Computed values

Within DFT-r2SCAN, cubic tantalum trioxide (TaO3) (space group Pm-3m) is found to have a formation energy of -2.4 eV per atom. Within r²SCAN+rVV10, trigonal YCuTe2 (space group P3m1) is found to have a formation energy of -1.0 eV per atom.